Simulation summary

non-crystalline In–Ga–Zn oxide with [In]:[Ga]:[Zn] = 2:3:1, O atom (bonded to 1 In, 1 Ga and 1 Zn; 3.42 Å from the defect) at interstitial H (charge -1; as H on metal; nearest metals Ga at 1.7 Å, Zn at 1.7 Å, Ga at 2.5 Å, In at 3.5 Å and In at 3.6 Å) | LAK on r2SCAN geometries (remark: such values missed their lab check; a learned potential made the glass; usually not the lowest form at this charge; includes a lasting rearrangement of the glass) | quadrupole coupling C_Q of ¹⁷O: 5.40 MHz
amorphous In-Ga-Zn oxide (In:Ga:Zn = 3:2:1), O atom (bonded to 1 Ga and 2 Zn at 1.84 to 1.92 Å), defect-free, quenched sample 4 | LAK on r2SCAN geometries (remark: such values missed their lab check; a learned potential made the glass) | quadrupole coupling C_Q of ¹⁷O: 4.89 MHz
non-crystalline In–Ga–Zn oxide with [In]:[Ga]:[Zn] = 5:1:3, O atom (bonded to 1 In and 3 Zn; 3.15 Å from the defect) at an O vacancy (charge 0; the missing O was bonded to 2 In and 2 Zn; nearest metals Zn at 1.5 Å, In at 1.9 Å, In at 2.0 Å, Zn at 2.9 Å and Zn at 3.5 Å) | r2SCAN meta-GGA (remark: such values missed their lab check; a learned potential made the glass; the structure isn't a minimum in HSE06) | quadrupole coupling C_Q of ¹⁷O: -0.94 MHz | field-gradient asymmetry η: 0.34
non-crystalline In–Ga–Zn oxide with [In]:[Ga]:[Zn] = 4:1:1, O atom (bonded to 2 In and 1 Zn at 1.93 to 2.12 Å), quenched structure 7, no defects | r2SCAN with semicore states (remark: such values missed their lab check; a learned potential made the glass) | quadrupole coupling C_Q of ¹⁷O: 3.68 MHz